DFT results

Within ωB97X-D3(BJ), a gas-phase ligand-exchange intermediate (reactants TiI₄ + BCl₃, products TiClI₃ + BCl₂I) (singlet, both breaking and forming bonds present) is found to have a distance between the Ti and I atoms whose bond is broken in the reaction of 2.70 Å, a Mayer bond order for the titanium–iodine bond that undergoes cleavage in the reaction of 0.82, a distance between the B and Cl atoms whose bond is broken in the reaction of 1.91 Å, a Mayer bond order for the boron–chlorine bond that undergoes cleavage in the reaction of 0.85, a distance between the Ti and Cl atoms that become bonded in the reaction of 2.49 Å and a MBO of the Ti–Cl bond that forms in the reaction of 0.59.